r²SCAN gives Au1 Ga2 La3 in P4/mmm, no. 123 a unscreened plasma energy of free electrons of 3.61 eV, a least unscreened plasma energy over polarisations of 3.51 eV, a lowest plasmon of 12.21 eV, a plasmonic quality −ε1/ε2 at 633 nm of 0.31, a sunlight absorbed by an opaque piece of 38 % and a daylight through a 10 nm film of 22 %.